Calculations on a Zn atom (bonded to 4 O at 1.99 to 2.11 Å) in amorphous InGaZnO4 of low density (5.53 g/cm³) (defect-free, quenched sample 3) with r2SCAN with semicore states (remark: such values missed their lab check; a learned potential made the glass) yield a ⁶⁷Zn C_Q of -11.9 MHz.